Computed values

compound, space group, functional, result
triclinic Fe2YCsCl8, "P-1, triclinic", r2SCAN+U+rVV10, nearest neighbours (Fe–Cl) 2.23 Å; nearest neighbours (Y–Cl) 2.64 Å; nearest neighbours (Cs–Cl) 3.67 Å
tetragonal AuRh4Sr2Sb3, "P-4m2, tetragonal", DFT-r2SCAN, nearest neighbours (Rh–Sb) 2.55 Å; nearest neighbours (Rh–Au) 2.65 Å; nearest neighbours (Sr–Rh) 3.42 Å
cubic MoInRb2F6, "Fm-3m, cubic", r2SCAN+U shifted to the HSE06 gap, refractive index at long wavelengths 1.69; electronic permittivity 2.86; refractive index at 589 nm 1.75; Abbe number 15; onset of direct absorption at 1 per μm 4.19 eV; calculated onset above band gap 0.02 eV
C18H12N2S2, C2, r2SCAN+rVV10, "electrons per atom (filled shells, S 3p) 3.5; band centre from the valence band top (filled shells, S 3p) -3.56 eV"
tetragonal OsEuSi, "P4/nmm, tetragonal", DFT-r2SCAN, formation energy -0.6 eV/atom
cubic AlMnOs2, "Fm-3m, cubic", DFT-r2SCAN, mean Bader basin volume (Os) 19.9 Å³; mean Bader basin volume (Mn) 9.0 Å³; mean Bader basin volume (Al) 4.2 Å³
monoclinic VSc2C2, "C2/c, monoclinic", DFT-r2SCAN, field gradient Vzz (V) -4.93 ×10²¹ V/m²; field gradient's asymmetry (V) 0.79; quadrupole coupling size (V) 6.20 MHz; highest NQR line (V) 1.24 MHz; field gradient Vzz (C) 0.92 ×10²¹ V/m²; field gradient's asymmetry (C) 0.64
orthorhombic Zn6ZrMg5, "Cmmm, orthorhombic", DFT-r2SCAN, states at the Fermi level 0.33 per eV per atom